HSE06 hybrid DFT run on YRu2GeAs in I4mm finished: computed energy gap = 0.0 eV
DFT (PBEsol) run on CaPdAg4 in F-43m, #216 finished: average volume per atom = 19 Å3/atom
r²SCAN+D4 run on rock salt strontia, uniaxial strain ε = -0.8% along [111] finished: static dielectric constant κ = 17; vs experiment: unstrained SrO (cubic, Fm-3m): static permittivity 13.3
CHGNet 0.3.0 (machine-learned potential) run on IrAg7 in Fm-3m, +1.5% biaxial strain in the (001) plane finished: softest optical mode frequency at q = 0 (negative if unstable) = 52.69 cm-1
DFT-LDA run on BaPH in R3m, #160 finished: E_form = -0.8 eV/atom
r²SCAN+D3(BJ) run on ordered ZnSe0.5S0.5 in P-4m2, #115, (2,2) superlattice finished: average volume per atom = 21 Å3/atom
DFT (PBEsol) run on ordered In0.25Ga0.5Al0.25As in I-4, #82 finished: softest optical mode frequency at q = 0 (negative if unstable) = 67.41 cm-1
HSE06 hybrid DFT run on V3W in Cmcm (remark: doubtful: this method may have relaxed the cell to another structure than the given one) finished: electronic DOS in a window of about ±0.2 eV centered on the Fermi energy = 0.821 states/eV per atom